At the rev-vdW-DF2 level, the elementary step MoOBr2* + * → MoBr2* + O* on Mo(321) (remark: further bonds break past the saddle) shows a Mo-O distance in the transition state (breaking bond) of 2.52 Å, a magnitude of the transition state's imaginary frequency (rigid slab) of 128 cm-1, a net Bader charge on the adsorbate in the transition state of -1.69 e and a zero-point correction to the forward barrier of -0.02 eV.